First-principles data

Task: estimate the r2SCAN ΔSCF on r2SCAN+rVV10 geometries result for a Zr atom (in C8H26N4Zr; bonded to 4 N, and to 2 O of the surface) of reacted Zr(NMe2)4 (turned into C8H26N4Zr (with H2 from the slab, on O)) on hydroxylated monoclinic HfO₂ (001) facet with 7.6 μ-OH groups per nm² (surface concentration Γ = 0.95 nm⁻²) (remark: not checked against measurements; other products may be lower; less sure for a transition metal in a compound).
Answer: core-level Zr 3d5/2 binding-energy shift (relative to Zr bonded to 4 N in gaseous Zr(NMe2)4) 1.22 eV, initial-state part of the Zr 3d5/2 shift (relative to Zr bonded to 4 N in gaseous Zr(NMe2)4) 2.09 eV and final-state (screening) part of the Zr 3d5/2 shift (relative to Zr bonded to 4 N in gaseous Zr(NMe2)4) -0.87 eV

Task: estimate the r2SCAN+rVV10 result for the band of the antisymmetric Si-O stretch of O bonded to two Si (one mode per cell) at the reacting site after the step Si-O-H* + HfCl4 → Si-O-HfCl3* + HCl (earlier: SiCl4 binds at O-H and loses Cl as HCl, then H2O replaces the grafted group's Cl with OH, releasing HCl (three times)) on α-cristobalite SiO₂(101) slab bearing 4.9 single silanols (≡Si-OH) per square nanometer of surface (in-plane cell area of 1.6 nm²) (remark: such values missed their lab check in r2SCAN+rVV10; the product may have lower forms).
Answer: harmonic wavenumber 1194 cm-1 and harmonic wavenumber with D in place of H 1192 cm-1

Q: What does PBEsol on r2SCAN geometries give for one impact of a neutral 25 eV Kr atom on bare Si(100), with buckled dimers (p(2×2)) (incident along the normal, on a line that passes 1.79 Å from Si at the top and 0.84 Å from Si 1.4 Å below the top, slab at 0 K, at the moment of the greatest force on the projectile) (remark: not checked against measurements; one trajectory, not a mean)?
A: The potential energy (relative to the slab at rest and the projectile far away) is 6.82 eV.

Task: estimate the r2SCAN+rVV10 with HSE06 band edges result for a Rh substitutional on Zn (RhZn) in ordered Mg₀.₅Zn₀.₅Se in P-4m2 (ordered phase of the alloy) (remark: a charge may not be stable).
Answer: highest stable charge 2 e

Q: What does rev-vdW-DF2 give for the reaction Ir(cod)(Cp)* → Ir(cyclo[CCH2CH2CHCHCH2CH2CH])(Cp)* + H* on Ir(211) (cod: 1,5-cyclooctadiene) (remark: this method puts whole depositions too far uphill; an adsorbate's ring lies on the surface, and has nearly left its metal)?
A: The reaction energy (each species adsorbed separately) is -1.39 eV.

Q: What does rev-vdW-DF2//r2SCAN+rVV10 give for the removal of one surface atom as TiS(g) on S-adsorbed TiN(100) (θ = 1.4 S/nm², initially adsorbate-free surface) (surface area of 0.71 nm² per cell) (remark: not checked against measurements; a rebuilt layer, which a real surface needn't reach; an upper bound)?
A: The removal energy (at the easiest site found, with any ligands taken from the surface) is 7.52 eV.

Q: What does r2SCAN with HSE06 band edges give for Rh on Ti's site in cubic SrTiO3 in Pm-3m (remark: such peaks were too low in GaN)?
A: The emission peak if radiative (electron capture at charge 0) is 1.25 eV.

Task: estimate the DD-PBE0 on HSE06 geometries result for Au on C's site in C in Fd-3m (charge -2, spin 1/2, about Cs symmetry, nucleus: C with 3 C at 1.47 to 1.50 Å and 1 Au at 1.91 Å, 3.07 Å from the atom with the most spin, mean of 2 alike).
Answer: isotropic ¹³C hyperfine coupling a 3.31 MHz, axial ¹³C hyperfine coupling b (A∥ = a + 2b) 7.00 MHz and net spin on the atom (in its Voronoi cell) 0.054 electrons

Task: estimate the DFT-HSE06 result for a non-defective Ga–O bond near the interface of amorphous SiO₂ on the β-Ga₂O₃(-201) surface (0.0 Å into the β-Ga2O3 from interface 1, total charge 0, reaction: Ga-O + HF → Ga-F + H-O) (remark: one path at one site in one model; may include a change elsewhere in the stack; not checked against measurements).
Answer: reaction energy (final less initial state) 0.17 eV

Q: What does DFT-HSE06 give for the oxygen vacancy with added hydrogen near the interface between Si₄O₅N₂ and (001) silicon (depth in Si = 0.6 Å, relative to interface 2) (remark: one site in one model; a nearby site is lower; a lower state of another sort isn't counted; this method missed its lab check)?
A: The transition level above valence band of Si (+1/0) is 0.61 eV.

Task: estimate the r2SCAN+rVV10 result for a 5-atom W cluster on bare NiAl(110) (remark: this method missed its lab check; reactions weren't searched for, so a lower one may exist).
Answer: energy of a form that breaks surface bonds, relative to the lowest intact form -0.11 eV

Task: estimate the DFT-r2SCAN result for the B–Mn complex (BGa–MnGa) in GaN (charge 0, C1 symmetry, local vibrational mode: the 6th highest of 9, in a phonon gap) (remark: its lab check passed, but had no case like this).
Answer: isotope shift of the harmonic wavenumber (¹⁰B in place of ¹¹B at the defect's B) 4.2 cm-1